Computed values

According to DFT (PBEsol), CoPdAs [F4̄3m, no. 216] (remark: doubtful: two programs disagree under PBEsol) has a refractive index at 589 nm of 2.658 and a refractive index at 193 nm of 2.134.